DFT results

formula & symmetry & case & theory & calculated band gap E_g [eV] \\
\hline
monoclinic Ti2CoS4 & #12 & - & DFT-HSE06 & 0.00 \\
(11-20) trigonal Cu5NiRu2 surface & #156 & film thickness 6.4 Å & DFT-HSE06 & 0.00 \\
(111) cubic In2Pd surface & #225 & film thickness 11.0 Å & DFT-HSE06 & 0.00 \\
hexagonal Zn3Nb & #187 & - & DFT-r2SCAN & 0.00 \\